Computed values

With r²SCAN molecular dynamics, we obtain for one impact of a neutral 25 eV Xe atom on amorphous SiO2 with 1.4 free OH per nm² (incident along the normal, on a line that passes 0.34 Å from O 0.6 Å below the top and 1.46 Å from Si 1.2 Å below the top, slab at 0 K) (remark: not checked against measurements; a longer run might end differently; one trajectory, not a mean; a learned potential made the glass) a relaxed depth of the Xe that stays (below the host's highest atom, negative above it) of 0.5 Å, a distance from the Xe that stays to the nearest O atom (after relaxing) of 3.78 Å and a number of the slab's bonds left broken (between the atoms that remain, after relaxing) of 0.00.
With PBEsol ΔSCF on r²SCAN+rVV10 geometries, we obtain for an N atom (bonded to C and Ta, and to Ru of the surface) of intact adsorbed Ta(NtBu)(NEt2)3 on clean Ru(0001) (adsorbed at an areal density of 0.63/nm²) (remark: its lab check passed, but had no case like this) a core-level N 1s binding energy (from the Fermi level, calibrated to one measured line) of 396.98 eV.
With r²SCAN with half a core hole, we obtain for an O atom (neighbours Ga at 1.85 Å (which has 4 O), In at 2.09 Å (5 O), In at 2.14 Å (5 O)) in a-In–Ga–Zn–O with cation ratio In:Ga:Zn = 2:3:1 (pristine, quenched model 7, 1 eV broadening, energies calibrated against the measured ZnO peak) (remark: such values missed their lab check; a learned potential made the glass) a peak energy of the O K-edge absorption (5th of 6 peaks) of 543.6 eV and a peak energy of the O K-edge absorption (6th of 6 peaks) of 545.5 eV.
With HSE06 on r²SCAN+rVV10 geometries, we obtain for a t-ZrO$_2$ (001) slab in vacuum (P42/nmc, 6 cation layers) (reference cell for hkl: 3.6 × 3.6 × 5.2 Å, adsorbate loading per face: 1 NH$_3$ per 26 Å²) (remark: not checked against measurements; the film left that phase as it relaxed, and what it became depends on the search) an excess energy per surface area (mean of both faces, relative to the crystal and free NH3 at 0 K) of 0.483 J/m² and an energy relative to the bulk monoclinic (P21/c) phase and free NH3 at 0 K of 225.1 meV per cation.